[AM05] ordered Mg0.5Zn0.5O (space group Pmc2_1), silver-for-magnesium substitution, substitution level 1/8 (remark: doubtful: it includes the strain energy of another functional's geometry): energy of substitution = 6.37 eV
[DFT (PBEsol)] rock-salt CsCl (space group Fm-3m), tellurium-for-chlorine substitution, substitution level 1/16: energy of substitution = 3.78 eV
[DFT (PBE)] ordered Si0.5Ge0.25Sn0.25 (space group R3m), phosphorus-for-silicon substitution (next to 1 Ge and 3 Sn), substitution level 1/14 (remark: doubtful): energy of substitution = -0.03 eV
[DFT (PBEsol)] Co3NiB2 (space group Cmmm), Ga substituting for Co (site 3 of 3), 1 in 18: energy of substitution = 0.13 eV
[DFT (r2SCAN)] Mg2SnSiN4 (space group I-4), Sb substituting for Si, 1 in 4 (remark: doubtful: it includes the strain energy of another functional's geometry): energy of substitution = 5.58 eV
[SevenNet-0 (machine-learned potential)] ordered Mg0.75Zn0.25O (space group Pmm2), nitrogen-for-oxygen substitution (site 3 of 4), substitution level 1/16: energy of substitution = 4.95 eV
[AM05] hexagonal Li3P (space group P6_3/mmc), tin-for-phosphorus substitution, +2% biaxial strain in the (0001) plane, 1/18 doping (remark: doubtful: it includes the strain energy of another functional's geometry): energy of substitution = 2.23 eV
[DFT (PBEsol)] AlWZrC (space group P-6m2), niobium-for-zirconium substitution, substitution level 1/8: energy of substitution = 0.20 eV
[PBE+D3(BJ)] ordered MoS1.5Te0.5 (space group P3m1), arsenic-for-tellurium substitution, substitution level 1/4: energy of substitution = 0.41 eV
[PET-OMat-S (machine-learned potential)] Re2B (space group I4/mcm), chromium-for-rhenium substitution, substitution level 1/16: energy of substitution = -0.64 eV
[DFT (PBEsol)] LaNiZn (space group P31m), Cu substituting for Ni (6-fold site), 1 in 9: energy of substitution = 0.29 eV
[DFT (PBEsol)] wurtzite GaN, aluminum-for-gallium substitution, substitution level 1/18: energy of substitution = -1.75 eV
[DFT (PBEsol)] SnZnCu2S4 (space group I-4), indium-for-zinc substitution, substitution level 1/4: energy of substitution = 1.05 eV
[DFT (PBE)] ZnCdSSe (space group Pmm2), phosphorus-for-sulfur substitution, substitution level 1/8 (remark: doubtful): energy of substitution = 2.09 eV
[DFT (PBE)] TiN (space group I4/mmm), tin-for-titanium substitution, +2.25% biaxial strain in the (001) plane, 1/16 doping (remark: doubtful): energy of substitution = 6.16 eV
[DFT (PBEsol)] Bi2AgCoY2 (space group R3m), zirconium-for-yttrium substitution (next to 1 Co), substitution level 1/8: energy of substitution = 1.21 eV
[DFT (PBEsol)] MoTiN2 (space group P-3m1), carbon-for-nitrogen substitution, substitution level 1/18: energy of substitution = 2.07 eV
[SevenNet-l3i5 (machine-learned potential)] La2Zr2O7 (space group Fd-3m), N substituting for O (next to 4 La), 1 in 28: energy of substitution = 5.14 eV
[MACE-MPA-0 (machine-learned potential)] MgSiN2 (space group P3m1), carbon-for-nitrogen substitution (3-fold site), substitution level 1/18: energy of substitution = 1.66 eV
[LAK] SrAl4 (space group I4/mmm), Ba substituting for Sr, 1 in 5 (remark: doubtful: it includes the strain energy of another functional's geometry): energy of substitution = 0.02 eV
[DFT (r2SCAN)] TlCl (space group Cmcm), tellurium-for-chlorine substitution, substitution level 1/12: energy of substitution = 2.82 eV
[AM05] AlCuSi2O6 (space group C2/c), germanium-for-aluminum substitution, substitution level 1/4 (remark: doubtful: it includes the strain energy of another functional's geometry): energy of substitution = 5.42 eV
[DFT (PBEsol)] Cd8Se5Te3 (space group Cm), Br substituting for Se (site 1 of 5), 1 in 10: energy of substitution = 0.47 eV
[MACE-MPA-0+D3(BJ) (machine-learned potential)] CuP2 (space group P2_1/c), zinc-for-copper substitution, substitution level 1/8: energy of substitution = -0.04 eV